Computed values

Rh4Si3Sb (space group Pm); r2SCAN; DOS(EF) 0.20 per eV per atom
La12YAl3 (space group P4/mmm); r2SCAN; number of 3p electrons per aluminum atom in filled states 2.1; occupied Al 3p band center relative to the Fermi level -1.19 eV
Rb2HfSeS2 (space group Cmcm); r2SCAN+rVV10; effective mass of electrons 0.70 m_0
V2Rb3Cl9 (space group P6_3/mmc); r2SCAN+U+rVV10; Weiss temperature 0.75 K
CuEr2Ge6 (space group Amm2); r2SCAN; ħω_p 3.98 eV; rms Fermi velocity ⟨v_F²⟩^(1/2) 7.40 ×10⁵ m/s; ρ0λ product 25.0 ×10⁻¹⁶ Ω m²; ωp,min 2.96 eV; largest principal plasma frequency 4.53 eV; resistivity–mean free path product along the best axis 21.0 ×10⁻¹⁶ Ω m²
CuCo5 (space group Amm2); r2SCAN; DOS(EF) 0.68 per eV per atom
Hf2ON2 (space group P1); HSE06; calculated minimum direct band gap 3.11 eV; calculated SOC-corrected band gap 3.02 eV; calculated minimum vertical band gap in the presence of SOC 3.11 eV
CsKBiF6 (space group P-31c); r2SCAN; K NQCC (absolute value) 2.58 MHz; highest NQR transition frequency for K 1.29 MHz; Vzz at the Bi nucleus 6.31 ×10²¹ V/m²; asymmetry parameter of the electric field gradient at Bi 0.00; Bi NQCC (absolute value) 64.3 MHz; highest NQR transition frequency for Bi 10.7 MHz
PdY4PS2 (space group P2/m); r2SCAN; absorptive part of the interband relative permittivity at 0.5 eV 43; absorptive part of the interband relative permittivity at 0.75 eV 32; absorptive part of the interband relative permittivity at 1 eV 21; absorptive part of the interband relative permittivity at 1.25 eV 12; absorptive part of the interband relative permittivity at 1.5 eV 7.9; absorptive part of the interband relative permittivity at 2 eV 6.5
CuPdCa3 (space group P2_1/m); r2SCAN; mean atomic volume 26 Å³ per atom
Ga5Zn3Y2 (space group Ibam); r2SCAN; number of 4p electrons per gallium atom in filled states 2.6; occupied Ga 4p band center relative to the Fermi level -3.75 eV
CoMgF4 (space group I-42m); r2SCAN+U; mean atomic volume 11 Å³ per atom